DFT results

Within r2SCAN meta-GGA, an O atom (bonded to 2 In and 2 Ga; 2.81 Å from the defect) at an O vacancy holding two H (charge 0; as two H on metals; the missing O was bonded to 3 In and 1 Ga; nearest metals Ga at 1.9 Å, In at 2.3 Å, In at 2.4 Å, In at 2.8 Å and In at 3.6 Å) in amorphous InGaZnO₄ with a low mass density of 5.53 g cm⁻³ (remark: not checked against measurements; a learned potential made the glass; includes a lasting rearrangement of the glass; with the core hole its sign may differ) is found to have an initial-state O 1s binding-energy shift (relative to its element's mean in the defect-free film) of 0.44 eV and an initial-state O 1s binding-energy shift (relative to the same atom without the defect) of 0.08 eV.